Task: estimate the DFT-r2SCAN result for ZnIn4P4S in R3m.
Answer: effective mass of electrons 0.10 m₀

Q: What does r²SCAN+D3(BJ) give for a two-dimensional crystal of rhombohedral bismuth telluride in R-3m (2 monolayers)?
A: The effective mass of electrons is 0.10 m₀.

Q: What does PBEsol+D3(BJ) give for BaAu2SiSe4 in I222?
A: The effective mass of electrons is 0.26 m₀.

Q: What does rSCAN give for Ga2SSe2 in Cm?
A: The effective mass of electrons is 0.20 m₀.

Q: What does r²SCAN+D3(BJ) give for a two-dimensional crystal of ZrPt2Se5Te in Cm (1L)?
A: The effective mass of electrons is 0.53 m₀.

Task: estimate the r²SCAN+D4 result for a sheet of BaBi2F12 in P-1 (2 layers).
Answer: effective mass of electrons 1.11 m₀

Task: estimate the N12-SX result for a two-dimensional crystal of tellurium trioxide in C2/m (1L).
Answer: effective mass of electrons 0.49 m₀

Q: What does DFT-r2SCAN give for strontium orthostannate in Cmce?
A: The effective mass of electrons is 0.39 m₀.